gas-phase ligand exchange TiHCpCl2 + BH3 → TiH2CpCl + BH2Cl | ωB97X-D3(BJ) | length of the first reactant's titanium–chlorine bond undergoing reaction 2.21 Å | first-reactant Mayer bond order for the Ti–Cl bond that undergoes reaction 1.11 | Hirshfeld stockholder charge of the first reactant's titanium atom 0.33 e | R_B–H (reacting bond in reactant 2) 1.20 Å | Mayer's bond order for the reacting boron-hydrogen bond in the second-listed reactant 0.98 | Hirshfeld (stockholder) charge of boron in the second reactant 0.18 e
first-order saddle point along the gas-phase silylation pathway from Ti(CH3)Cl3 + SiHCl3 to Ti(SiCl3)(CH3)Cl2 + HCl, singlet path | ωB97X-D3(BJ) | r(Ti–Cl) for the bond being broken 2.46 Å | MBO of the breaking Ti–Cl bond 0.63 | r(H–Si) for the bond being broken 1.96 Å | MBO of the breaking H–Si bond 0.16 | Ti-Si distance (forming bond) 2.67 Å | forming-bond Ti-Si Mayer BO 0.70
saddle point for the gas-phase TiH3Cl + SiH4 → TiH4 + SiH3Cl ligand-exchange reaction, singlet path | ωB97X-D3(BJ) | r(Ti–Cl) for the bond being broken 2.42 Å | MBO of the breaking Ti–Cl bond 0.53 | r(Si–H) for the bond being broken 1.69 Å | MBO of the breaking Si–H bond 0.45 | Ti-H distance (forming bond) 1.76 Å | forming-bond Ti-H Mayer BO 0.48
gas-phase reaction TiCl3F + HCl → TiCl4 + HF | ωB97X-D3(BJ) | d(Ti–Cl) of the new bond in the first product 2.16 Å | first-product Mayer bond order for the newly created Ti–Cl bond 1.20 | Hirshfeld atomic charge of titanium in product 1 0.42 e | length of the new hydrogen–fluorine bond in the second reaction product 0.93 Å | Mayer's bond order for the new hydrogen-fluorine bond in the second-listed product 0.97
product complex of the gas-phase ligand exchange TiH2CpCl + SiH4 → TiH3Cp + SiH3Cl, singlet | ωB97X-D3(BJ) | length of the Ti–Cl bond that is cleaved in the reaction 4.10 Å | Mayer bond order of the Ti–Cl bond broken in the reaction 0.04 | length of the Si–H bond that is cleaved in the reaction 1.77 Å | Mayer bond order of the Si–H bond broken in the reaction 0.44 | r_Ti–H (bond formed during the reaction) 1.77 Å | Mayer bond order (MBO) of the Ti–H bond created during the reaction 0.48